{"compound": "the reaction Al(C2H5)(acac)* → Al(C2H5)* + acac* on Al-terminated Ni2Al3(10-11)", "system": "acac: acetylacetonate", "method": "rev-vdW-DF2", "remark": "this method puts whole depositions too far uphill", "reaction energy (each species adsorbed separately) [eV]": 0.24}
{"compound": "CH4 on the clean diamond(100)-(2×1) surface with symmetric dimers", "system": "coverage 0.99 per nm², intact", "method": "r2SCAN+rVV10", "remark": "a lower magnetic state wasn't used", "net Bader charge on the adsorbate [e]": -0.01, "vacuum level shift on adsorption [eV]": -0.08}
{"compound": "pristine MgO(100)", "system": "N atom (bonded to 2 C and Hf, and to Mg of the surface; one of 3 alike) of intact adsorbed Hf(NEtMe)4, coverage 0.71 per nm²", "method": "HSE06 ΔSCF on r2SCAN+rVV10 geometries", "remark": "not checked against measurements", "core-level N 1s binding-energy shift (relative to N bonded to 2 C and Hf in gaseous Hf(NEtMe)4) [eV]": -0.48}
{"compound": "amorphous InGaO_x (In/Ga = 1/5)", "system": "O atom (neighbours Ga at 1.90 Å (which has 4 O), Ga at 1.93 Å (4 O), Ga at 1.98 Å (4 O); 3.88 Å from the defect) at an O vacancy (charge +2; the missing O was bonded to 3 Ga; nearest metals Ga at 2.0 Å, Ga at 2.1 Å, Ga at 2.5 Å, In at 3.0 Å and Ga at 3.3 Å)", "method": "LAK with a full core hole on r2SCAN geometries", "remark": "such values missed their lab check; a learned potential made the glass", "shift of the onset of the O K-edge absorption (relative to the same atom without the defect) [eV]": 0.14, "shift of the centroid of the O K-edge absorption (relative to the same atom without the defect) [eV]": -0.17}
{"compound": "4H-SiC", "system": "substitutional Rh impurity at the C site, 4H polytype, quasi-cubic (k) C site, charge -1, Rh relaxed off the site, no free-carrier scattering, 1e20 defects/cm³, averaged over directions", "method": "HSE06 (partly with r2SCAN force constants) + T-matrix and Boltzmann transport", "remark": "the same calculation in r2SCAN missed its lab check on dopants that give free carriers; the defect's scattering is probably a little low; from a small supercell, whose images affect the defect strongly", "lattice thermal conductivity at 200 K [W/(m K)]": 224, "lattice thermal conductivity at 400 K [W/(m K)]": 114, "lattice thermal conductivity at 600 K [W/(m K)]": 81.8}
{"compound": "tetragonal Al3Nb", "space_group": "I4/mmm", "system": "Os diffusion by exchange with a vacancy, on Al's site, paired with a vacancy of Al", "method": "RPBE on r2SCAN geometries", "remark": "the same calculation in r2SCAN missed its lab check", "activation energy of diffusion at a fixed vacancy concentration [eV]": 1.15}
{"compound": "polar o-phase (Pca21) HfO2 (101) film with 8 layers of metal ions and vacuum on both sides", "system": "polar axis c, at +3% biaxial strain, with 1 × (OH⁻ added on the positive face and H⁺ added on the negative face) per 39 Å² cell", "method": "LDA on r2SCAN+rVV10 geometries", "remark": "not checked against measurements; the bare film is only metastable", "energy change from the bare film (per pair of charges put on the faces, taking up H2O, negative if favorable) [eV]": -2.700}
{"compound": "non-crystalline CaMgSi2O6", "system": "one H2 molecule, at one cell's bottleneck, in a ring of 4 Ca, 1 Mg, 1 Si and 6 O atoms, centred 1.93 Å from the nearest atom of the undisturbed glass, closest contact H to O 2.01 Å", "method": "r2SCAN on r2SCAN+rVV10 geometries", "remark": "not checked against measurements; a learned potential made the glass", "barrier to permeation (highest point of the easiest path through the glass, relative to the free gas) [eV]": 0.90, "barrier to diffusion (highest point of the easiest path through the glass, relative to the lowest site) [eV]": 0.83}
{"compound": "CdTe", "system": "substitutional Ru impurity at the Cd site, net spin 4 μB at charge 0 and 3 μB at charge -1", "method": "DD-r2SCAN", "remark": "such values missed their lab check", "relaxation energy (charge 0, from the geometry of charge -1) [eV]": 0.13, "Huang Rhys factor (charge 0, from the geometry of charge -1)": 9.7, "effective phonon energy (charge 0, along the 0/-1 configuration coordinate) [meV]": 12, "relaxation energy (charge -1, from the geometry of charge 0) [eV]": 0.14, "Huang Rhys factor (charge -1, from the geometry of charge 0)": 9.7, "effective phonon energy (charge -1, along the 0/-1 configuration coordinate) [meV]": 13}
{"compound": "intermediate in the gas-phase ligand-exchange reaction PtF6 + SiCl4 → PtClF5 + SiCl3F", "system": "triplet, whose only reacting bonds are the old Pt-F and the new Si-F", "method": "ωB97X-D3(BJ)", "Si-F distance (bond that the reaction forms) [Å]": 1.66, "Si-F Mayer bond order (bond that the reaction forms)": 0.87}
{"compound": "elementary step SiHI2* → SiI2* + H* at the Si/Ti-terminated (0001) surface of Ti5Si3", "method": "optB88-vdW//rev-vdW-DF2", "remark": "the same calculation in rev-vdW-DF2 missed its lab check; the program warned about an electronic state", "activation barrier from the adsorbed reactant [eV]": 0.32}
{"compound": "reaction H2O2 + Si(OH)2(NHSiH3)2 → SiH3(NH2) + Si(OH)2(OOH)(NHSiH3) in aqueous solution", "system": "undissociated molecules at 1 mol/L in pure water, no explicit solvent", "method": "ωB97M-V/C-PCM//B3LYP-D4", "remark": "checked against only a few measurements", "Gibbs energy of reaction at 25 °C [kJ/mol]": -18.4}
{"compound": "Ge(110) with a monolayer of H (one on each outermost Ge atom)", "system": "etch step H(g) → H (on the site's own Ge), with the surface's Ge-Ge parted (the first reaction of H• near the Ge-Ge chain bond of (*Ge)(*GeH)2GeH), 1.36 nm² cell", "method": "HSE06-D3(BJ)//r2SCAN+rVV10", "remark": "its k-points omit Γ, so the gap may be too wide", "calculated gap of the thin slab with its surface states (before the step) [eV]": 2.47, "highest occupied level of the slab (before the step, relative to vacuum) [eV]": -5.13, "lowest unoccupied level of the slab (before the step, relative to vacuum) [eV]": -2.66, "calculated gap of the thin slab with its surface states (with the products adsorbed) [eV]": 1.16}
{"compound": "initially clean α-Al2O3(0001) after substitution of O by 2 Cl (5.1 nm⁻²)", "system": "recoil ejection of AlCl from the surface, kick along the outward normal to the group fragment of 1 Al and 1 Cl as a whole with ligands that it shared with its neighbours, which has 2 Al-O, 2 Al-Cl and 1 Cl-Al bonds to the surface and whose Al lies 4.32 Å below the highest atom, 1.37 nm² cell at 0 K", "method": "HSE06 on r2SCAN geometries", "remark": "not checked against measurements", "frozen-atom removal energy (to take neutral fragment of 1 Al and 1 Cl far away with every atom frozen) [eV]": 10.63}
{"compound": "second transition state in the aqueous oxidation of the Si-Ge bond of Si(OH)3-GeH3 (a cluster model of SiGe) by peracetic acid with HF", "system": "3 further explicit waters, etchant at 1 mol/L, its parts already together, multistep oxidation; at this point: Ge-O forms, Si-Ge breaks and O-O breaks", "method": "ωB97M-V/SMD//B3LYP-D4", "Si-Ge Wiberg bond order (bond to the leaving group)": 0.68, "intrinsic atomic orbital charge on the central Si [e]": 1.62, "intrinsic atomic orbital charge on the leaving Ge [e]": 0.14}
{"compound": "gas-phase formation of Ge(CH3)4 and AlH(CH3)2 from GeH(CH3)3 and Al(CH3)3 via ligand exchange", "method": "transition-state theory with Eckart tunneling on ωB97M-V//ωB97X-D3(BJ)", "remark": "not checked against measurements", "log10 of the reaction probability per collision (100 °C, high-pressure limit)": -20.1, "log10 of the reaction probability per collision (200 °C, high-pressure limit)": -17.1, "log10 of the reaction probability per collision (300 °C, high-pressure limit)": -15.1, "log10 of the reaction probability per collision (400 °C, high-pressure limit)": -13.7}
{"compound": "bare GaAs(111)B-(2×2)", "system": "neutral Ge atom on Ga's site, 1.66 nm² cell", "method": "HSE06-D3(BJ)//r2SCAN+rVV10", "remark": "r2SCAN+rVV10 missed its lab check; a structure isn't fully relaxed; includes a rearrangement of the surface", "segregation energy from the sixth atomic layer to the fourth atomic layer (negative if favourable) [eV]": -0.05}
{"compound": "reaction Al(acac)(CH3)* → Al(acac)* + CH3* on Al/Cu-terminated θ-CuAl2(101)", "system": "acac: acetylacetonate", "method": "harmonic transition-state theory on r2SCAN+rVV10//rev-vdW-DF2", "remark": "the same calculation in rev-vdW-DF2 missed its lab check on barriers", "log10 of the forward rate constant in s⁻¹ (200 °C)": 4.1, "log10 of the forward rate constant in s⁻¹ (300 °C)": 5.6, "log10 of the forward rate constant in s⁻¹ (400 °C)": 6.7, "log10 of the backward rate constant in s⁻¹ (300 °C, per site at unit coverages)": 9.9}
{"compound": "A-type La2O3", "system": "substitutional Zr impurity at the La site neighboring a substitutional N impurity at the O site, charge +3, at a 4-fold site of O, C1 symmetry", "method": "HSE06 at r2SCAN's lattice", "bond length N-O (at the defect) [Å]": 1.353}
{"compound": "bixbyite In2O3", "space_group": "Ia-3", "system": "Au on In's site, on the In site with 6 O neighbours at a mean 2.18 Å, net spin 1 μB at charge +1 and 0 μB at charge 0, in a metastable form at charge 0", "method": "HSE06 + one-dimensional multiphonon theory", "remark": "one charge is never the lowest (negative U); other routes probably dominate; such values missed their lab check badly, and real capture can be far faster", "direct multiphonon capture cross-section at 300 K (electron capture at charge +1) [cm²]": 2.4e-15, "direct multiphonon capture cross-section at 150 K (electron capture at charge +1) [cm²]": 5.3e-15, "direct multiphonon capture cross-section at 450 K (electron capture at charge +1) [cm²]": 1.5e-15, "direct multiphonon capture coefficient at 300 K (electron capture at charge +1) [cm³/s]": 6.1e-08, "activation energy of the capture cross-section near 300 K (electron capture at charge +1) [eV]": -0.03}
{"compound": "Al_i in amorphous GeSe2", "system": "charge +3, Fermi level at mid-gap, mean over cells' lowest sites", "method": "PBEsol on r2SCAN geometries", "remark": "not checked against measurements; a learned potential made the glass; the guest binds to a flaw of the glass in some cells", "solution energy (against bulk Al) [eV]": 0.27, "solution energy (against a free Al atom) [eV]": -3.53}
{"compound": "first transition state in the aqueous cleavage of the Si-O bond of SiH2(SiH3)-OH (a cluster model of silicon) by OH⁻", "system": "3 further explicit waters, etchant at 1 mol/L, associative path; at this point: Si-O forms", "method": "B3LYP-D4/C-PCM", "Si-O distance (bond to the leaving group) [Å]": 1.662, "magnitude of the imaginary frequency [cm-1]": 45, "Si-O distance (forming bond) [Å]": 2.669, "angle between the forming bond and the bond to the leaving group [degrees]": 83}
{"compound": "antipolar orthorhombic (Pbca) Hf0.5Zr0.5O2 with C on 3.12% of the anion sites and compensating vacancies on 3.12% of the O sites", "system": "stress-free, one quasi-random Hf16Zr16C2O60 cell", "method": "r2SCAN+rVV10", "effective coordination number of Hf": 6.7, "mean bond length of Hf [Å]": 2.136, "effective coordination number of Zr": 6.6, "mean bond length of Zr [Å]": 2.151, "effective coordination number of O": 3.4, "mean bond length of O [Å]": 2.141}
{"compound": "acetic acid adsorbed on hydroxylated monoclinic ZrO2(-111), with 2.3 terminal OH, 2.3 bridging OH and 2.3 H2O per nm²", "system": "coverage 0.75 per nm², reacted: split into C2H3O2 (on Zr) and H (on O), 1 O-H bond opened", "method": "r2SCAN+rVV10", "remark": "not checked against measurements; other products may be lower", "reactive adsorption energy from the gas (negative if exothermic) [eV]": -1.79}
{"compound": "rhombohedral LaAlO3", "space_group": "R-3c", "system": "Si on Al's site next to a vacancy of La, in its lowest form at each charge", "method": "DD-r2SCAN", "remark": "rough, as the host's stress is far from linear; not checked against measurements", "lowest principal value of the elastic dipole (positive if it expands the crystal) (charge -2, Fermi level at the valence band top) [eV]": -11.2, "middle principal value of the elastic dipole (positive if it expands the crystal) (charge -2, Fermi level at the valence band top) [eV]": -11.2, "highest principal value of the elastic dipole (positive if it expands the crystal) (charge -2, Fermi level at the valence band top) [eV]": -3.5}
{"compound": "Si dangling bond (Si₂Ge back-bonds) near the interface of SiO2 with Si0.5Ge0.5(001) strained to the Si lattice", "system": "0.8 Å into the Si0.5Ge0.5 from interface 2, total charge 0, reaction: Si-H + HF → Si-F + H2", "method": "HISS + transition-state theory with a kT/h prefactor", "remark": "one path at one site in one model; the reactants have a lower arrangement; not checked against measurements", "log10 of the zero-point-corrected forward rate per second (at 125 °C)": -6.3, "log10 of the zero-point-corrected forward rate per second (at 400 °C)": 1.8}
{"compound": "cubic AlCo", "space_group": "Pm-3m", "system": "freestanding 2.11-nm-diameter nanowire oriented along the [100] direction, 88 atoms per repeat, as Al44Co44", "method": "RPBE on rescaled PBEsol geometries", "remark": "this method missed its lab check on elements' work functions", "work function [eV]": 4.28}
{"compound": "Br/Ag(111) with 13.9 Br atoms nm⁻² adsorbed on the originally clean surface", "system": "reaction HBr(g) → Br(surface) + 1/2 H2(g), 0.86 nm² cell", "method": "rev-vdW-DF2//r2SCAN+rVV10", "remark": "r2SCAN+rVV10 missed its lab check; a rebuilt layer, which a real surface needn't reach", "mean reaction energy (from zero up to this coverage) [eV]": -0.65}
{"compound": "hexagonal Pd2Si", "space_group": "P-62m", "system": "Fe2P-type structure, in shear on (11-20) along [0001], other stresses relaxed", "method": "DFT-PBEsol", "true shear stress (at 15.8% shear strain) [GPa]": 12.9, "true shear stress (at 16.6% shear strain) [GPa]": 12.4, "true shear stress (at 17.5% shear strain) [GPa]": 11.0}
{"compound": "the reaction MoF5* → MoF4* + F* on Si-terminated Mo3Si(110) precovered with 3.0 N(CH3)2 per nm²", "system": "1.35 nm² cell", "method": "harmonic transition-state theory on rev-vdW-DF2", "remark": "this method missed its lab check on clean surfaces' barriers; the layer rearranges into a higher form than its reference, and a lower one may exist; may be too fast, as any rise to the separated fragments isn't counted", "log10 of the forward rate constant in s⁻¹ (200 °C)": 10.4, "log10 of the forward rate constant in s⁻¹ (300 °C)": 10.9, "log10 of the forward rate constant in s⁻¹ (400 °C)": 11.2, "log10 of the reaction probability per collision from the gas (300 °C, if the layer doesn't block it)": 0.0}
{"compound": "reaction IrCl(CO)3* → IrCl(CO)2* + CO* on Al/Ir-terminated IrAl(110) precovered with 5.9 Cl per nm²", "system": "1.02 nm² cell", "method": "harmonic transition-state theory on RPBE//rev-vdW-DF2", "remark": "the surface itself rearranges; the layer rearranges into a higher form than its reference, and a lower one may exist; may be too fast, as any rise to the separated fragments isn't counted; further bonds break past the saddle", "log10 of the reaction probability per collision from the gas (300 °C, if the layer doesn't block it)": -11.6}
{"compound": "F/Nb(110) with 3.3 F atoms nm⁻² adsorbed on the originally clean surface", "system": "reaction HF(g) → F(surface) + 1/2 H2(g), 0.92 nm² cell", "method": "rev-vdW-DF2//r2SCAN+rVV10", "remark": "r2SCAN+rVV10 missed its lab check", "mean reaction energy (from zero up to this coverage) [eV]": -2.06}